vdW-DF3-opt1 run on tetragonal MoTa(100) in P4/nmm, t_film = 9.6 Å (remark: doubtful) finished: density of states within about 0.2 eV of the Fermi level = 0.978 states/eV per atom
TM run on trigonal Co6USc3Ge2 in P3m1, substitutional Si on the Ge site (site 1 of 2), Si doping level: 16.7% finished: density of states within about 0.4 eV of the Fermi level = 1.056 states/eV per atom
DFT-LDA run on monoclinic SnGe4C in Cm finished: density of states within about 0.2 eV of the Fermi level = 0.100 states/eV per atom
DFT-LDA run on SrAuIn in Pnma, (010) surface, 9.5 Å film finished: theoretical band gap = 0.00 eV